Simulation summary

| Compound | Symmetry | Method | Remark | Heat of formation [eV per atom] |
|---|---|---|---|---|
| HfWCu | P4/nmm | AM05 | - | -0.10 |
| Ag$_2$Ba$_2$Se$_3$ | No. 12 | LDA | doubtful: it includes the strain energy of another functional's geometry | -1.19 |
| Pb$_5$SeTe$_4$ | No. 12 | HSE06 | - | -0.49 |
| ordered ZrS0.5Se0.5Te | R3m | rVV10 | - | -1.05 |